First-principles data

Ir2Mg2Nb (Cmmm) by r²SCAN → formation energy per atom -0.44 eV/atom
Ag7Ga3Zn2 (P2/m) by r²SCAN → formation energy per atom 0.06 eV/atom
Cu3NiSb4Sr2 (P-4m2) by r²SCAN → formation energy per atom -0.49 eV/atom
C3Sc2U (Immm) by r²SCAN → formation energy per atom -0.58 eV/atom
Ba4Ca3Sr2 (C2/m) by r²SCAN → formation energy per atom 0.00 eV/atom
copper(II) fluoride (CuF2) (Pbca) by r2SCAN+U → formation energy per atom -1.86 eV/atom; vs observed: CuF2 (P21/c): formation enthalpy -542.7 kJ/mol (298 K)
Al5BaPd2 (Immm) by r²SCAN → formation energy per atom -0.64 eV/atom
BMg2Pt2Rh4 (I4/mmm) by r²SCAN → formation energy per atom -0.50 eV/atom
AgIn7 (Fm-3m) by r²SCAN → formation energy per atom 0.03 eV/atom
FeO8P2Tl (I-4m2) by r2SCAN+U → formation energy per atom -1.94 eV/atom
ClCsF3Sb (I-42m) by r²SCAN → formation energy per atom -2.46 eV/atom
C8H4B2S6 (P21/c) by r2SCAN+rVV10 → formation energy per atom 0.04 eV/atom
Hf2Pd2InSb (I-42d) by r²SCAN → formation energy per atom -0.73 eV/atom
AgAl2Ga3 (C2/m) by r²SCAN → formation energy per atom 0.09 eV/atom
Ca3SiZn3 (C2/m) by r²SCAN → formation energy per atom -0.34 eV/atom
InTiZn (P63/mmc) by r²SCAN → formation energy per atom -0.17 eV/atom
Cu11Sr3 (Immm) by r²SCAN → formation energy per atom -0.02 eV/atom
C5H8N12O5 (P-1) by r2SCAN+rVV10 → formation energy per atom -0.08 eV/atom
ordered Cs0.5K1.5UTe3 (C2/m) by r2SCAN+rVV10 → formation energy per atom -1.22 eV/atom
CoCuF6Li (P42nm) by r2SCAN+U → formation energy per atom -2.29 eV/atom
HfK2O6Sb2 (P-3m1) by r2SCAN+rVV10 → formation energy per atom -2.24 eV/atom
MnNa3Se8Sn3 (R-3m) by r2SCAN+rVV10 → formation energy per atom -0.78 eV/atom
BMnSi (P21/m) by r²SCAN → formation energy per atom -0.22 eV/atom
HoK3O9Os2 (P-3m1) by r²SCAN → formation energy per atom -1.93 eV/atom